First-principles data

rev-vdW-DF2 predicts that the reaction MoCl* → Mo* + Cl* on Mo(321) has a Mo-Cl bond length in the transition state (breaking bond) of 2.88 Å, a rigid-slab imaginary frequency at the first-order saddle point, given as a positive number of 97 cm-1, a net Bader charge of the adsorbate at the transition state of -0.58 e and a change in forward activation energy on including zero-point energy of -0.01 eV.